Simulation summary

Calculations on gaseous Fe(allyl)2 (name: bis(allyl)iron) with binary-encounter-Bethe (BEB) theory on G0W0 levels//ωB97X-D3(BJ) (remark: not checked against measurements) yield a total electron-impact ionization cross section at 8 eV of 0.0879 Å², a total electron-impact ionization cross section at 10 eV of 0.891 Å², a total electron-impact ionization cross section at 12 eV of 2.00 Å², a total electron-impact ionization cross section at 15 eV of 4.34 Å², a total electron-impact ionization cross section at 20 eV of 8.76 Å² and a total electron-impact ionization cross section at 30 eV of 15.1 Å².
Calculations on gaseous SiMe2(OiPr) (name: isopropoxodimethylsilicon) with binary-encounter-Bethe (BEB) theory on G0W0 levels//ωB97X-D3(BJ) (remark: not checked against measurements) yield a total electron-impact ionization cross section at 8 eV of 0.0925 Å², a total electron-impact ionization cross section at 10 eV of 0.413 Å², a total electron-impact ionization cross section at 12 eV of 0.951 Å², a total electron-impact ionization cross section at 15 eV of 2.74 Å², a total electron-impact ionization cross section at 20 eV of 7.41 Å² and a total electron-impact ionization cross section at 30 eV of 14.1 Å².
Calculations on gaseous Co(SiH3) (name: (silyl)cobalt) with binary-encounter-Bethe (BEB) theory on G0W0 levels//ωB97X-D3(BJ) (remark: not checked against measurements) yield a total electron-impact ionization cross section at 8 eV of 0.0260 Å², a total electron-impact ionization cross section at 10 eV of 0.375 Å², a total electron-impact ionization cross section at 12 eV of 0.992 Å², a total electron-impact ionization cross section at 15 eV of 2.38 Å², a total electron-impact ionization cross section at 20 eV of 4.37 Å² and a total electron-impact ionization cross section at 30 eV of 6.91 Å².
Calculations on gaseous Zr(OtBu)2 (name: bis(tert-butoxo)zirconium) with binary-encounter-Bethe (BEB) theory on Hartree-Fock orbitals with an ωB97M-V threshold (remark: not checked against measurements; spin-contaminated) yield a total electron-impact ionization cross section at 8 eV of 1.50 Å², a total electron-impact ionization cross section at 10 eV of 2.58 Å², a total electron-impact ionization cross section at 12 eV of 3.42 Å² and a total electron-impact ionization cross section at 15 eV of 5.55 Å².
Calculations on gaseous CuCp(C2Me2) (name: (2-butyne)(cyclopentadienyl)copper) with binary-encounter-Bethe (BEB) theory on G0W0 levels//ωB97X-D3(BJ) (remark: not checked against measurements) yield a total electron-impact ionization cross section at 8 eV of 0.239 Å², a total electron-impact ionization cross section at 10 eV of 0.999 Å², a total electron-impact ionization cross section at 12 eV of 2.10 Å², a total electron-impact ionization cross section at 15 eV of 4.46 Å², a total electron-impact ionization cross section at 20 eV of 9.57 Å² and a total electron-impact ionization cross section at 30 eV of 17.3 Å².
Calculations on gaseous SnMe3(OPh) (name: trimethyl(phenoxo)tin) with binary-encounter-Bethe (BEB) theory on G0W0 levels//ωB97X-D3(BJ) (remark: not checked against measurements) yield a total electron-impact ionization cross section at 8 eV of 0.0253 Å², a total electron-impact ionization cross section at 10 eV of 0.630 Å², a total electron-impact ionization cross section at 12 eV of 1.92 Å², a total electron-impact ionization cross section at 15 eV of 4.93 Å², a total electron-impact ionization cross section at 20 eV of 11.6 Å² and a total electron-impact ionization cross section at 30 eV of 21.0 Å².
Calculations on gaseous BaBr (name: barium monobromide) with binary-encounter-Bethe (BEB) theory on G0W0 levels//ωB97X-D3(BJ) (remark: not checked against measurements; too low, as an outer core shell is left out) yield a total electron-impact ionization cross section at 8 eV of 2.61 Å², a total electron-impact ionization cross section at 10 eV of 3.85 Å², a total electron-impact ionization cross section at 12 eV of 5.70 Å², a total electron-impact ionization cross section at 15 eV of 7.80 Å², a total electron-impact ionization cross section at 20 eV of 9.83 Å² and a total electron-impact ionization cross section at 30 eV of 11.4 Å².
With binary-encounter-Bethe (BEB) theory on G0W0 levels//ωB97X-D3(BJ), we obtain for gaseous Ir(acac)(chd) (name: (acetylacetonato)(1,3-cyclohexadiene)iridium) (remark: not checked against measurements) a total electron-impact ionization cross section at 8 eV of 0.312 Å², a total electron-impact ionization cross section at 10 eV of 1.97 Å², a total electron-impact ionization cross section at 12 eV of 4.12 Å², a total electron-impact ionization cross section at 15 eV of 8.53 Å², a total electron-impact ionization cross section at 20 eV of 17.1 Å² and a total electron-impact ionization cross section at 30 eV of 29.2 Å².
With binary-encounter-Bethe (BEB) theory on Hartree-Fock orbitals with an ωB97M-V threshold, we obtain for gaseous MoI (name: molybdenum monoiodide) (remark: not checked against measurements; its ionization threshold is unsure) a total electron-impact ionization cross section at 8 eV of 0.0184 Å² and a total electron-impact ionization cross section at 10 eV of 0.849 Å².
Calculations on gaseous Ta(OH)3 (name: trihydroxotantalum) with binary-encounter-Bethe (BEB) theory on G0W0 levels//ωB97X-D3(BJ) (remark: not checked against measurements) yield a total electron-impact ionization cross section at 8 eV of 0.991 Å², a total electron-impact ionization cross section at 10 eV of 1.86 Å², a total electron-impact ionization cross section at 12 eV of 2.54 Å², a total electron-impact ionization cross section at 15 eV of 3.99 Å², a total electron-impact ionization cross section at 20 eV of 6.34 Å² and a total electron-impact ionization cross section at 30 eV of 9.43 Å².
Calculations on gaseous WFCl (name: chlorofluorotungsten) with binary-encounter-Bethe (BEB) theory on G0W0 levels//ωB97X-D3(BJ) (remark: not checked against measurements; a ground state's spin is unsure) yield a total electron-impact ionization cross section at 8 eV of 0.0366 Å², a total electron-impact ionization cross section at 10 eV of 0.459 Å², a total electron-impact ionization cross section at 12 eV of 1.15 Å², a total electron-impact ionization cross section at 15 eV of 2.37 Å², a total electron-impact ionization cross section at 20 eV of 4.62 Å² and a total electron-impact ionization cross section at 30 eV of 7.49 Å².